First-principles data

According to r²SCAN, trigonal ordered Mg₀.₂Zn₀.₈S in P3m1, No. 156 has a calculated Kane energy at the minimum direct band gap of 4.77 eV. At the r²SCAN+U level, rhombohedral Ni₂InNbO₆ in R3, No. 146 (gap: HSE06, wavelength: 589, thickness: 500) shows a calculated Kane energy at the minimum direct band gap of 0.02 eV. According to r²SCAN+rVV10, α-zinc pyrovanadate (gap: HSE06, wavelength: 589, thickness: 500) has a calculated Kane energy at the minimum direct band gap of 0.32 eV. At the r²SCAN level, Cu2BeSiTe4 in I-42m shows a calculated Kane energy at the minimum direct band gap of 1.68 eV. At the r²SCAN level, cubic perovskite KTO shows a calculated Kane energy at the minimum direct band gap of 1.79 eV. According to r²SCAN, trigonal Ba₂MgH₆ in P3̄m1, No. 164 has a calculated Kane energy at the minimum direct band gap of 0.00 eV. According to r²SCAN+rVV10, orthorhombic dicalcium silicide has a calculated Kane energy at the minimum direct band gap of 0.00 eV. According to r²SCAN+U, Magnéli phase tetravanadium heptoxide has a calculated Kane energy at the minimum direct band gap of 0.00 eV, a calculated energy of the absorption threshold above the fundamental gap of 0.21 eV, a birefringence (λ = 589 nm) of 0.507 and a RI at 589 nm of 2.07.